Calculated properties

[r2SCAN meta-GGA] BaCu (space group P6_3/mmc): compression modulus = 18 GPa
[DD-RSH-CAM with spin-orbit coupling] cubic Y2O3 (space group Ia-3): calculated DD-RSH-CAM minimum direct gap minus fundamental gap = 0.03 eV
[r²SCAN+rVV10] K2MgTiS4 (space group Fddd): heat of formation = -1.55 eV/atom
[r2SCAN meta-GGA] NaNi2InTe2 (space group P6_3/mmc): compression modulus = 53 GPa